Compound, Space group, Case, Method, Separation r(Mo–Mo) of the neighboring atoms pulled apart most under compression to 0% strain [Å], Separation r(Mo–Mo) of the neighboring atoms pulled apart most under compression to 0.8% strain [Å], Separation r(Mo–Mo) of the neighboring atoms pulled apart most under compression to 2% strain [Å], Separation r(Mo–Mo) of the neighboring atoms pulled apart most under compression to 4% strain [Å], Separation r(Mo–Mo) of the neighboring atoms pulled apart most under compression to 6% strain [Å], Separation r(Mo–Mo) of the neighboring atoms pulled apart most under compression to 8% strain [Å]
Mo, "Im-3m, No. 229", "in compression along [111], other stresses relaxed", r²SCAN, 2.729, 2.733, 2.739, 2.750, 2.761, 2.773